DFT results

## M-GdNbO₄ (110), 14.4 Å film
HSEsol results
remark: doubtful: it includes the strain energy of another functional's geometry
surface energy: 1.19 J m⁻²

## Al2 In1 Ti3 (110) (P4/mmm), 4.0 Å film
DFT-PBEsol results
surface energy: 1.74 J m⁻²

## Al2 Mo1 Ti1 (010) (Imm2), 6.3 Å film
r²SCAN+D3(BJ)-ATM results
surface energy: 2.24 J m⁻²

## Co1 Ni2 Si3 V3 (11-20) (P3m1), 5.6 Å film
DFT-r2SCAN results
surface energy: 1.68 J m⁻²